DFT results

- Si₀.₅Ge₀.₅(100)-(2×1) slab with every dimer atom bonded to a single H, etch step (*Ge)GeH3 + H(g) → *Ge• + GeH4(g) (H• breaking the last Ge-Ge back bond; once the site has reacted with 2 H2), 1.22 nm^2 surface supercell: r²SCAN+rVV10 (remark: not checked against measurements; its electronic state is in doubt; one random arrangement of the alloy) energy change from the separated reactants to the products as adsorbed, desorption not included -1.66 eV, E_des of the gaseous product 0.24 eV
- Ru(0001) with 1.0 F per nm² on its terrace, etch step *RuOF2 + *F → RuOF3(g) (the Ru is an adatom, and takes F from the terrace), 1.01 nm² cell: rev-vdW-DF2//r²SCAN+rVV10 (remark: not checked against measurements; the open-shell product is less sure) reaction energy including product desorption 4.74 eV, E_des of the gaseous product 4.22 eV, desorption energy of the gaseous product from its lowest adsorbed form found 4.49 eV
- the reaction SiF2* → SiF* + F* on Si-terminated C54-TiSi2(111): optB88-vdW//rev-vdW-DF2 (remark: not checked against measurements) ΔrE for separately adsorbed species 0.50 eV
- the reaction Ir(C2H4)2(Cp)* + O* → Ir(C2H4)2* + cyclo[CH(O)CHCHCHCH]* on Ir(111): rev-vdW-DF2 (remark: this method puts whole depositions too far uphill) ΔrE for separately adsorbed species -2.30 eV
- reaction Mo((CH3)3CN)(N(CH3)2)* → Mo((CH3)3CN)* + N(CH3)2* on Si-terminated Mo5Si3(110): rev-vdW-DF2 (remark: this method puts whole depositions too far uphill; a ligand is bound by another atom than usual) ΔrE for separately adsorbed species -0.05 eV
- Cl-covered W(110) (3.5 Cl atoms per nm² on the terrace), etch step *WCl3 + *Cl → WCl4(g) (the W is an adatom, and takes Cl from the terrace), 1.13 nm^2 surface supercell: rev-vdW-DF2//r²SCAN+rVV10 (remark: not checked against measurements; a structure isn't fully relaxed) surface reaction energy before product desorption 0.44 eV
- Al(CH₃)₃* → Al(CH₃)₂* + CH₃* on Al-terminated θ-CuAl₂(001): r²SCAN+rVV10//rev-vdW-DF2 (remark: this method puts whole depositions too far uphill) ΔrE for separately adsorbed species -0.05 eV
- amorphous SiO2 with 4.1 OH per nm², reaction O-H* + MoO2Cl2 → O-MoO2Cl* + HCl at a full inhibitor layer of (3-aminopropyl)triethoxysilane (bound by APTES + H* → SiC7H18NO2* + C2H6O; 1.4 per nm²), 1.45 nm² cell: r²SCAN+rVV10 (remark: not checked against measurements; one patch of a glass that a learned potential made; the slab has a lower form) E(adsorbed products) − E(separated reactants) -0.04 eV
- germanium (100) surface, 2×1 dimer reconstruction, with one hydrogen atom on each dimer atom, reaction Ge-H* + BCl3 → Ge-BCl2* + HCl, simulation cell cross-section 1.28 nm²: rev-vdW-DF2//r²SCAN+rVV10 (remark: not checked against measurements) E(adsorbed products) − E(separated reactants) 0.30 eV, overall reaction energy, separated reactants to separated products 0.47 eV, by-product desorption energy 0.17 eV
- AlHF* dissociation to AlH* + F* at the (110) surface of molybdenum: optB88-vdW//rev-vdW-DF2 (remark: this method puts whole depositions too far uphill) ΔrE for separately adsorbed species 0.71 eV
- reaction NH* → H* + N* on N/Ti-terminated TiN(100): rev-vdW-DF2 (remark: not checked against measurements) ΔrE for separately adsorbed species 1.46 eV
- (2×1) Si(100) with H on every dimer atom, one each, etch step F2(g) → F (on a further Si) + F (on its neighbour Si), with the surface's Si-Si parted (the first reaction of F2 near the Si-Si dimer bond of (*Si)2(*SiH)SiH; doped with P; P in place of a subsurface Si, two bonds from the site), 1.18 nm^2 surface supercell: rev-vdW-DF2//r²SCAN+rVV10 (remark: not checked against measurements; the path was followed in a higher electronic state) reaction energy ΔEr from the isolated reactants to the product -5.81 eV
- reaction NiCp(NO)* + O* → Ni(cyclo[CCHCHCHCH])(NO)* + OH* on Ni(111): r²SCAN+rVV10//rev-vdW-DF2 (remark: this method puts whole depositions too far uphill; a ligand is bound by another atom than usual) ΔrE for separately adsorbed species -0.43 eV
- the reaction Al(C2H5)2* + NiCl2* → Al(C2H5)2Cl* + NiCl* on Al/Ni-terminated NiAl(110): r²SCAN+rVV10//rev-vdW-DF2 (remark: this method puts whole depositions too far uphill) ΔrE for separately adsorbed species 0.06 eV
- the reaction Ta(CH3O)* + H* → Ta* + CH3OH* on N-terminated ε-TaN(10-11): optB88-vdW//rev-vdW-DF2 (remark: this method puts whole depositions too far uphill) ΔrE for separately adsorbed species 2.31 eV
- bare monoclinic ZrO2(-111), etch step *ZrCl + *O + HCl(g) → *ZrCl-Cl + *O-H (HCl splitting its H-Cl bond; once the site has reacted with 1 HCl), 1.33 nm² cell: RPBE//r²SCAN+rVV10 (remark: not checked against measurements) reaction energy ΔEr from the isolated reactants to the product 0.11 eV
- dissociation of adsorbed SiClI into SiI* and Cl* on Si-terminated TaSi₂(101̄2): rev-vdW-DF2 (remark: not checked against measurements) ΔrE for separately adsorbed species -0.76 eV
- adsorbate reaction NH* + O* ⟶ OH* + N* on the (0001) surface of cobalt: optB88-vdW//rev-vdW-DF2 (remark: not checked against measurements) ΔrE for separately adsorbed species 0.39 eV
- surface reaction Mo(PF₃)₃_ads → Mo(PF₃)₂_ads + PF₃_ads on tetragonal MoSi₂(112), Si termination: rev-vdW-DF2 (remark: this method puts whole depositions too far uphill) ΔrE for separately adsorbed species 0.20 eV
- amorphous H₁₂Si₁₀₈ (a-Si:H, 10 at.% H), reaction Si-H + HF → Si-F + H2 of one molecule with one Si-H bond, mean value for 3 representative bonds: r²SCAN+rVV10 (remark: this method missed its lab check on reaction energies; a learned potential made the glass; some cells of the glass have a lower form) final-state energy relative to the free reactant molecule and pristine glass (by-product in the gas phase, negative if exoergic) -1.00 eV
- amorphous Si₃N₄ surface with 4.3 NH₂ nm⁻² and 4.3 NH nm⁻², reaction N-H* + HfCl4 → N-HfCl3* + HCl at a full inhibitor layer of butyltrihydroxysilane (bound by Si(nBu)(OH)3 + NH2* → SiC4H11O3* + NH3; 3.4 per nm²), simulation cell cross-section 1.16 nm²: optB88-vdW//r²SCAN+rVV10 (remark: not checked against measurements; its edge-sharing tetrahedra may be unusually reactive; one patch of a glass that a learned potential made; the slab has a lower form) E(adsorbed products) − E(separated reactants) 0.99 eV
- the reaction Rh(C2H4)2(acac)* → Rh(C2H4)2* + acac* on Rh(211), acac: acetylacetonate: rev-vdW-DF2 (remark: this method puts whole depositions too far uphill; a pose with a barely broken bond is lower) ΔrE for separately adsorbed species -1.41 eV
- Pt (111), bare, reaction Mo(C6H6)2 → C12H11Mo* + H* (by C-H scission), simulation cell cross-section 1.07 nm²: rev-vdW-DF2//r²SCAN+rVV10 (remark: not checked against measurements; its electronic state is in doubt) reaction energy to the adsorbed products relative to the separated reactants (annealed surface) -2.56 eV
- amorphous Al₂O₃ with 7.2×10¹⁴ OH/cm², reaction WF6 → WF5* + F* at a full inhibitor layer of aniline (bound by aniline + OH* → C6H6N* + H2O; 4.5 per nm²), less one molecule per cell,, simulation cell cross-section 1.11 nm²: r²SCAN+rVV10 (remark: not checked against measurements; one patch of a glass that a learned potential made; the slab has a lower form) E(adsorbed products) − E(separated reactants) -0.48 eV
- Cu (111), bare, reaction HfCp(NMe2)3 → C11H22HfN3* + H* (by C-H scission; HfCp(NMe2)3 = (cyclopentadienyl)tris(dimethylamido)hafnium) at a full inhibitor layer of diethyl sulfide (bound by Et2S → C4H9S* + ½ H2; 2.7 per nm²), less one molecule per cell,, simulation cell cross-section 1.48 nm²: rev-vdW-DF2//r²SCAN+rVV10 (remark: not checked against measurements) E(adsorbed products) − E(separated reactants) -0.03 eV
- amorphous Ta₂O₅ with 4.7×10¹⁴ OH/cm², reaction O-H* + Mo(cht)(CO)3 → O-Mo(CO)3(cht·H)* (Mo(cht)(CO)3 = tricarbonyl(cycloheptatriene)molybdenum), simulation cell cross-section 1.27 nm²: ωB97M-V//r²SCAN+rVV10 (remark: not checked against measurements; one patch of a glass that a learned potential made; the slab has a lower form) E(adsorbed products) − E(separated reactants) -0.96 eV
- dissociation of adsorbed SiBrCH₃ into SiCH₃* and Br* on Si-terminated Mo₃Si(110): r²SCAN+rVV10//rev-vdW-DF2 (remark: not checked against measurements) ΔrE for separately adsorbed species -0.12 eV
- surface reaction CoH* → Co* + H* on the Al/Co-terminated CoAl(110) surface: rev-vdW-DF2 (remark: this method puts whole depositions too far uphill; the program warned about an electronic state) ΔrE for separately adsorbed species -0.40 eV
- amorphous HfO2, reaction Hf-O + HCl → Hf-Cl + H-O of one molecule with one Hf-O bond, lowest found in a search over such bonds: PBE0-D3(BJ) on r²SCAN+rVV10 geometries (remark: the same calculation in r2SCAN+rVV10 missed its lab check on reaction energies; a learned potential made the glass; the search is unsure in glasses with a metal; the attacked bond doesn't fully break) overall reaction energy from the free gas molecule and guest-free glass to the product (negative if downhill) -0.74 eV
- the reaction CH2N* → CH2* + N* on Si-terminated MnP-type RhSi(011) (axes b < a < c): optB88-vdW//rev-vdW-DF2 (remark: not checked against measurements) ΔrE for separately adsorbed species 0.91 eV
- hydroxylated wurtzite ZnO(0001), with 5.6 bridging OH per nm², reaction O-H* + HfCl4 → O-HfCl3* + HCl, 1.08 nm² cell: HSE06-D3(BJ)//r²SCAN+rVV10 (remark: not checked against measurements; other bonds change too; the polar slab has an unscreened field) E(adsorbed products) − E(separated reactants) -3.23 eV, overall reaction energy, separated reactants to separated products -2.45 eV, by-product desorption energy 0.78 eV
- the reaction Al(Me-amd)* → Al* + Me-amd* on Al/Ir-terminated IrAl(110), Me-amd: N,N'-dimethylacetamidinate: optB88-vdW//rev-vdW-DF2 (remark: this method puts whole depositions too far uphill) ΔrE for separately adsorbed species 1.04 eV